DFT results

We ran HSE06-D3(BJ) on r²SCAN+rVV10 geometries on a bilayer of BiTeCl (Te-Bi-Cl from the bottom) on BiTeCl (Cl-Bi-Te from the bottom) in AcB BcA stacking (bottom-up stacking notation, uppercase anions) (remark: not checked against measurements; sensitive to the layer spacing, which this method didn't relax) and found that its energy relative to AcB CaB stacking is 177.38 meV per unit cell.

We ran optB86b-vdW on a bilayer of PtSSe (S-Pt-Se from the bottom) on PtSSe (Se-Pt-S from the bottom) in AcB BcA stacking (sites lettered from the bottom, anions in capitals) (remark: not checked against measurements; sensitive to the choice of valence shells) and found that its energy relative to AcB CaB stacking is 127.74 meV per unit cell and its interlayer spacing between the facing atomic planes is 3.610 Å.